Calculated properties

Q: What does r²SCAN give for bcc W Σ9(114)[1-10] STGB (interstitial O at the boundary) (uniaxial tensile strain along the GB normal at 0 K with fixed transverse dimensions, one oxygen atom per 0.21 nm² of GB, bicrystal of 34 sites, 4.5 Å wide at its narrowest, 13 Å between GBs, strain measured from the undoped bicrystal's length) (remark: a rearranged structure's, as its atoms slid first)?
A: The distance between the O-W neighbours that the load stretches most (at the highest stress) is 3.65 Å, the radius of the largest void, to the nearest nucleus (at the highest stress) is 2.6 Å and the largest lateral slip between neighbouring atoms (at the highest stress) is 1.2 Å.